DFT results

Within r²SCAN+rVV10 with HSE06 band edges, monoclinic SrBiO3 (011) on a 4H SiC (0001)B substrate, coincidence cell 3 is found to have a valence band discontinuity ΔEv (positive if higher in SrBiO3) of -0.00634 eV and a conduction band discontinuity ΔEc (positive if higher in SrBiO3) of -2.06 eV.

a film of Ba3Ni on amorphous HfO2 was studied in DFT (r2SCAN) (remark: a learned potential made the glass; this method failed a lab check: effective work function on HfO₂), where its effective work function (EWF) equals 3.25 eV.